First-principles data

r2SCAN meta-GGA predicts that an orthorhombic CuPdRhS4(011) slab (space group Imma) (Pd termination above Cu and, on the other side, Cu termination above 3 S) has an average surface energy of 0.83 J/m2 and a half the trace of the mean surface stress tensor (tensile positive) of -0.2 N/m. r2SCAN+U gives a disordered solid solution of YTi0.25V0.75O3 (space group Pnma) a mixing energy of -6.8 meV per atom, a solid-solution interaction parameter W of -0.182 eV per shared site, a net spin moment ms of 0.35 Bohr magnetons per atom, a ρ of 5.47 g/cm3 and a relative volume deviation from Vegard's law of 0.0 %. r2SCAN meta-GGA gives a monoclinic BaSc2Si3O10(001) slab (space group P21/m) (2 O (out of BaO2) termination above Ba (out of BaO2) and Si2O2, from the bulk band edges) a CBM depth below vacuum of 1.4 eV. r2SCAN meta-GGA predicts that Cu_Ga–H_i in GaAs (gallium monoarsenide) has a (0/−1) thermodynamic transition level above the valence band edge of 0.12 eV. r2SCAN meta-GGA gives the (11-1) surface of La2O2(O2) (space group C2/m) (ending in O over O and La, from the bulk band edges) an ionization potential of 5.3 eV. HSE06 hybrid DFT gives a beta-BaV2(P2O7)2(010) slab (half a layer of Ba termination above O, from the bulk band edges) an ionization potential of 5.8 eV. r2SCAN+rVV10 predicts that trigonal Bi3TeBr7 (space group P3m1) has an out-of-plane distance between a layer's outermost nuclei of 3.72 Å, a strain ε of the layer when freed from the bulk of 0.4 %, a center-to-center distance between adjacent layers in the bulk of 6.49 Å and a distance of closest approach between atoms of different layers of 3.83 Å. r2SCAN meta-GGA predicts that a monoclinic Ni3PdSi4(100) slab (space group P21/m) (Si termination above Ni2Pd (out of Ni2Pd2) and Si) has an E_vac − EF of 4.7 eV. r2SCAN+rVV10 with HSE06 band edges gives Te vacancy in Cu2CdSiTe2Se2 (space group Fmm2) (in the growth that favours it most) a formation energy in the +2 charge state with the Fermi level at the valence band maximum of 2.27 eV, a formation energy in the +1 charge state with the Fermi level at the valence band maximum of 2.68 eV, a formation energy in the 0 charge state with the Fermi level at the valence band maximum of 1.86 eV, a formation energy in the -2 charge state with the Fermi level at the valence band maximum of 3.93 eV and a formation energy in the -3 charge state with the Fermi level at the valence band maximum of 6.05 eV. r2SCAN with HSE06 band edges predicts that v_Nb in orthorhombic CuNbS3 (space group Pnma) (at the allowed chemical potentials that minimize its formation energy) has a formation energy in the +1 charge state with the Fermi level at the valence band maximum of 1.39 eV, a formation energy in the -1 charge state with the Fermi level at the valence band maximum of 2.62 eV, a formation energy in the -2 charge state with the Fermi level at the valence band maximum of 4.02 eV, a formation energy in the -3 charge state with the Fermi level at the valence band maximum of 5.18 eV and a formation energy in the -5 charge state with the Fermi level at the valence band maximum of 7.40 eV. r2SCAN meta-GGA predicts that a paralstonite barium calcium carbonate(10-10) slab (O termination above O and Ca) has a surface energy σ of 0.8 J/m2. r2SCAN with HSE06 band edges gives Va_Zn in monoclinic Zn4V2O9 (space group P21) (Wyckoff 2a (0.26, 0.38, 0.74), at the chemical potential limit that most favors the defect) (remark: further charges may be stable) a ΔHf (EF = E_VBM + Eg/2) of 2.18 eV. r2SCAN with HSE06 band edges gives Al vacancy in BaAl4S7 (space group Pmn21) (site 4b at 0.25 0.18 0.42, in the growth that favours it most) a ΔHf (EF = E_VBM + Eg/2) of 1.25 eV. DD-RSH-CAM gives K_Ba in orthorhombic Ba2CaF6 (space group Immm) a (0/−1) thermodynamic transition level above the valence band edge of 4.06 eV and a (0/−1) thermodynamic transition level below the conduction band edge of 8.29 eV. r2SCAN+rVV10 gives the (101) surface of Ca2Sb (space group I4/mmm) (ending in half a plane of Ca over Ca and Sb) an outward shift δz of outer Ca atoms with respect to mid-slab of 0.25 Å. r2SCAN meta-GGA predicts that the (0001) surface of Ba6NiPd (space group P-31c) (ending in 3 Ba over Pd) has an E_vac − EF of 2.4 eV. PBE0 predicts that O_N–H_i in AlN (aluminium nitride) has a (+2/0) thermodynamic transition level above the valence band edge of 2.81 eV. r2SCAN meta-GGA predicts that the (211) surface of YWB4 (space group Pbam) (ending in YWB4 over YWB4) has an outward shift δz of outer Y atoms with respect to mid-slab of 0.03 Å and an outward shift δz of outer W atoms with respect to mid-slab of -0.18 Å. HSE06 hybrid DFT gives the (101) facet of tetragonal strontium molybdate(VI) (O termination above O, Mo and O, from the bulk band edges) a CBM depth below vacuum of 4.7 eV. r2SCAN meta-GGA predicts that a self-trapped electron in rhombohedral AgBiSe2 (space group R-3m) (remark: no self-trapped carrier was found) has a stabilisation energy of the self-trapped state of 0.00 eV. r2SCAN+rVV10 with HSE06 band edges predicts that Cl vacancy in C6H5Cl2NaO4S (space group P21/c) (site 4e at 0.42 0.69 0.92) has a zero-phonon line for hole capture in charge state -1 of 3.71 eV, an E_rel (h⁺ capture at q = -1) of 0.70 eV, a mean phonon energy of the q → q + 1 hole-capture transition with q = -1 of 103 meV, a classical barrier for nonradiative hole capture in charge state -1 of 3.24 eV, a luminescence peak if a centre of charge -1 captures a hole radiatively of 3.01 eV and a photoluminescence linewidth at 300 K for recombination of a valence-band hole with the defect in charge state -1 of 0.64 eV. RPA+ on r2SCAN's orbitals gives C interstitial migration in YOF (yttrium oxide fluoride) (rhombohedral, charge state -2) (remark: At the highest saddle the closed shell isn't the lowest electronic state; this method missed its lab check) a diffusion barrier in the (0 0 1) plane of 2.57 eV. r2SCAN with HSE06 band edges gives Co_Mg in orthorhombic Mg3HgS4 (space group Pmn21) (Wyckoff position 2a (0, 0.17, 0)) a (+2/+1) thermodynamic transition level above the valence band edge of 0.03 eV, a (+2/+1) thermodynamic transition level below the conduction band edge of 3.19 eV, a (+1/0) thermodynamic transition level above the valence band edge of 0.75 eV, a (+1/0) thermodynamic transition level below the conduction band edge of 2.47 eV, a (0/−1) thermodynamic transition level above the valence band edge of 3.15 eV and a (0/−1) thermodynamic transition level below the conduction band edge of 0.08 eV. HSE06 hybrid DFT gives Dy on Mg's site in Mg2Mo3O8 (space group P63mc) (site 2b at 1/3 2/3 0.44) (remark: further charges may be stable; 4f levels left out) a (+1/0) thermodynamic transition level above the valence band edge of 2.47 eV and a (+1/0) thermodynamic transition level below the conduction band edge of 0.52 eV. r2SCAN with HSE06 band edges gives Zr_Sc in 3R-copper scandium oxide (at the allowed chemical potentials that minimize its formation energy) (remark: further charges may be stable) a formation energy in the +1 charge state with the Fermi level at the valence band maximum of -0.33 eV, a formation energy in the 0 charge state with the Fermi level at the valence band maximum of 2.41 eV and a formation energy in the -1 charge state with the Fermi level at the valence band maximum of 5.07 eV. HSE06 hybrid DFT predicts that the (101) surface of PbGaO(BO3) (space group Pnma) (ending in O over B, Pb, 2 O, Pb and O, from the bulk band edges) has an ionization potential of 7.4 eV. r2SCAN meta-GGA gives the (120) surface of Ca2PdO4 (space group Pbam) (ending in half a plane of Pd over O) a surface energy σ of 1.5 J/m2. r2SCAN+U predicts that a monoclinic Ba3Fe2Ge4O14(100) slab (space group C2) (half a layer of BaFe2 termination above 2 O, from the bulk band edges) has an ionization potential of 4.5 eV. r2SCAN meta-GGA gives a dilute Al solute in MgAg2In (space group Fm-3m) (remark: it replaces In) a heat of solution ΔH_sol at the solubility limit of -0.02 eV and a relaxation volume ΔV_rel of -7.2 Å³ per solute atom. r2SCAN meta-GGA predicts that a trigonal MnCo3Al2(10-11) slab (space group P-3m1) (half a layer of Mn2Al termination above 3 Co) has an on-site magnetic moment μ of the outermost Mn atoms of 3.82 Bohr magnetons. r2SCAN+rVV10 predicts that orthorhombic TaO2At (space group Cmcm) has an enthalpy of formation of -2.3 eV per atom. r2SCAN meta-GGA predicts that a hexagonal Mg9Si5(0001) slab (space group P63/m) (Mg3Si termination above Si and, on the other side, Si termination above Mg3Si) has an average surface energy of 0.98 J/m2 and a half the trace of the mean surface stress tensor (tensile positive) of -0.7 N/m.